Computed values

GeO2 on (001) germanium, interstitial H (charge -1; 3.9 Å into the amorphous GeO2 from the interface; nearest its centre are H at 0.0 Å, H at 0.7 Å and O at 2.5 Å) in a stack | PBEsol on HSE06 geometries (remark: atoms' shifts narrowly missed their lab check; one small model of the interface; a bond of the stack has broken) | initial-state Ge 2p binding-energy shift caused by the defect (one atom 3.7 Å from the defect's centre) -0.11 eV
HfO2/SiO2 on Si0.75Ge0.25(001) pseudomorphically strained to Si, Si dangling bond (backed by two Ge and one Si) with Sb in place of the Si (charge 0; 0.2 Å into the Si0.75Ge0.25 from the Si0.75Ge0.25/SiO2 interface at the channel's lower face; nearest its centre are Sb at 0.0 Å, Ge at 2.6 Å and Ge at 2.6 Å) in a stack | PBEsol on HSE06 geometries (remark: atoms' shifts narrowly missed their lab check; one small model of the interface; the alloy is an ordered stand-in) | initial-state Ge 2p binding-energy shift caused by the defect (mean over 2 atoms 2.6 Å from the defect's centre) 0.08 eV | initial-state Si 2p binding-energy shift caused by the defect (one atom 2.6 Å from the defect's centre) 0.07 eV | initial-state O 1s binding-energy shift caused by the defect (one atom 3.3 Å from the defect's centre) -0.01 eV | initial-state O 1s binding-energy shift caused by the defect (mean over 3 atoms 3.4 Å from the defect's centre) 0.02 eV | initial-state Si 2p binding-energy shift caused by the defect (one atom 3.4 Å from the defect's centre) 0.04 eV | initial-state O 1s binding-energy shift caused by the defect (one atom 3.6 Å from the defect's centre) 0.01 eV